At the r2SCAN+rVV10 level, initially bare rutile SnO2(110), after adsorbing 3.1 HBr per nm² (1.29 nm² cell) (remark: from a provisional projection; sensitive to the slab's thickness) shows a mean ICOHP per H–O bond, added H with 1 O neighbours of -8.97 eV and an ICOBI-derived mean bond order of H–O bonds formed by added H having 1 O in the first coordination shell of 0.74.